DFT results

According to r2SCAN+rVV10//rev-vdW-DF2, CH3C(O)CHC(CH2)O on I/Rh(111) at an I precoverage of 2.5 atoms/nm² (1.57 nm² cell) (remark: the same calculation in rev-vdW-DF2 missed its lab check on clean surfaces; the slab's lower magnetic state isn't used) has a formation energy (against CH4(g), H2O(g) and H2(g)) of 4.68 eV.
At the rev-vdW-DF2//r2SCAN+rVV10 level, the reaction HfCl4 → HfCl3* + Cl* at a full inhibitor layer of acetylacetone (enol) (bound by Hacac → C5H7O2* + ½ H2; 2.7 per nm²) on bare W(110) slab (1.48 nm² cell) (remark: not checked against measurements; from a constrained structure, not a true saddle; the top may be a constrained point on the way into the layer) shows a transition-state energy (relative to the separated reactants) of 0.36 eV and a shift of the transition-state energy by the inhibitor (inhibited less uninhibited surface, each at its best site) of 2.98 eV.
According to ωB97M-V//ωB97X-D3(BJ), the gas-phase dissociation TeHPh → TeH + Ph (remark: not checked against measurements) has a bond dissociation energy at 0 K of 2.65 eV.
At the PBE0-D3(BJ)//ωB97X-D3(BJ) level, the gas-phase ion-pair formation e⁻ + Al(iPr)Cl2 → AlCl2⁻ + iPr⁺ + e⁻ (remark: not checked against measurements) shows a thermochemical threshold energy at 0 K of 8.09 eV.
According to RPBE//rev-vdW-DF2, CpH adsorbed on Si-terminated CoSi2(111) (remark: the same calculation in rev-vdW-DF2 missed its lab check) has an adsorption energy (negative if bound) of 0.15 eV and a formation energy (against CH4(g) and H2(g)) of 6.65 eV.
According to HSE, In on Mg's site next to a vacancy of Mg in MgO (Fm-3m) (in the lowest form on its migration path) (remark: a rival form or path lies close; not checked against measurements) has a lowest principal value of the elastic dipole (positive if it expands the crystal) (charge -1, Fermi level at the valence band top) of 7.5 eV, a middle principal value of the elastic dipole (positive if it expands the crystal) (charge -1, Fermi level at the valence band top) of 9.5 eV and a highest principal value of the elastic dipole (positive if it expands the crystal) (charge -1, Fermi level at the valence band top) of 9.5 eV.
At the r²SCAN level, S substituting for Cu at the (211) twin boundary in θ-CuAl2 (substituting for Cu 0.2 Å from the boundary plane, one solute atom per 0.74 nm²) (remark: not checked against measurements; the solute relaxes over 1 Å off that site) shows a segregation energy from a substitutional site in bulk CuAl2 (negative if bound) of -0.50 eV.
At the rev-vdW-DF2 level, NH2 adsorbed on Mo(110) precovered with 2.3 (Cp) per nm² (1.75 nm² cell) (remark: this method missed its lab check on clean surfaces) shows a formation energy (against NH3(g) and H2(g)) of -1.11 eV.
According to ωB97M-V/SMD//B3LYP-D4 with no outer waters, [Ti(OH)2(H2O)4]⁺(aq) (octahedral, doublet) has a HOMO energy of -8.258 eV, a LUMO energy (may be a diffuse state) of 0.453 eV, a continuum solvation energy of -357.1 kJ/mol and a dipole moment (about the center of mass) of 3.32 D.
According to rev-vdW-DF2//r2SCAN+rVV10, B2H6 on AlN(0001) terminated by a 3:1 mix of NH2 and NH3 on the top Al atoms (coverage 1.00 per nm², intact) (remark: not checked against measurements; the slab has an unscreened polarization field) has an adsorption energy (negative if bound) of -0.25 eV.
According to ωB97M-V//PBE0-D3(BJ), gaseous Cu(thd) (thd: 2,2,6,6-tetramethyl-3,5-heptanedionato) has a ground-state spin multiplicity of 1.
At the r²SCAN level, the 13 O atoms (those within 4 Å of the defect) at an O vacancy (charge 0; the missing O was bonded to 1 In, 2 Ga and 1 Zn; nearest metals Ga at 1.6 Å, In at 1.7 Å, Ga at 2.5 Å, Zn at 2.6 Å and In at 3.8 Å) in amorphous In-Ga-Zn-O (In:Ga:Zn = 1:2:1) (remark: not checked against measurements; a learned potential made the glass) shows a mean initial-state O 1s binding-energy shift (relative to the same atoms without the defect) of 0.00 eV.